formula, symmetry, system, functional, result
Sn₂Pb₃Se₅, R3̄m, -, HSE06, theoretical band gap 0.33 eV
NiPdGe, P4/nmm, "Mn dopant on a Ni site (Mn_Ni), on 1 of 8 sublattice sites", HSE06, density of states within about 0.4 eV of the Fermi level 0.247 states/eV per atom; spin polarisation near the Fermi level -29.11 %; net spin moment of the cell 3.237 μB; largest spin moment on one atom 3.890 μB
Zn₅MgSeTe₅, P3m1, "neutral Zn self-interstitial (Znᵢ), 36-site supercell", PBE0-1/3, theoretical widest gap near the Fermi level 2.837 eV; theoretical gap between filled and empty levels 2.837 eV
Ga₃In₅P₃As₅, Pmm2, "neutral vacant In site (Va_In) (next to 3 As and 1 P), 32-site supercell", TASK, theoretical widest gap near the Fermi level 1.026 eV; theoretical gap between filled and empty levels 0.000 eV